First-principles data

Q: What does DFT (r2SCAN) give for Sr6Y2Al4O15 (C2)?
A: The fraction of the positive contribution to thermal expansion canceled by modes with negative Grüneisen parameters at 300 K (r2SCAN) is 0.00 %, the mean linear thermal expansion coefficient at 300 K within the full quasi-harmonic approximation (r2SCAN) is 10.8 ppm/K and the absolute deviation from 5 × 10⁻⁶/K of the average CLTE between 300 and 1000 K, calculated with r²SCAN is 6.48 ppm/K.

Q: What does DFT (r2SCAN) give for HgThV2O8 (I-4m2, no. 119)?
A: The phononic thermal conductivity κ_ph parallel to the crystallographic a axis at 300 K from the BTE at the r2SCAN level is 1.68 W/(m K), the κ_ph(300 K) parallel to b from the Peierls–Boltzmann equation at the r²SCAN level is 1.68 W/(m K), the r2SCAN BTE lattice thermal conductivity along c at 300 K is 1.76 W/(m K), the mean free path above which phonons carry half of the heat at 300 K (Boltzmann transport, r²SCAN) is 4.6 nm, the isotropic average of the lattice thermal conductivity tensor at 300 K without isotopic disorder (phonon Boltzmann equation, r2SCAN meta-GGA) is 1.71 W/(m K) and the fractional four-phonon contribution to the inverse lifetime of heat-carrying phonons at 300 K from Boltzmann transport theory at the r2SCAN level is 22.0 %.